DFT results

Within ωB97M-V//ωB97X-D3(BJ), the gas-phase dissociation GaMe2(nPr)⁻ → GaMe(nPr) + CH3⁻ (remark: not checked against measurements; the ion is at best metastable) is found to have a reaction energy for dissociation at 0 K of 3.05 eV.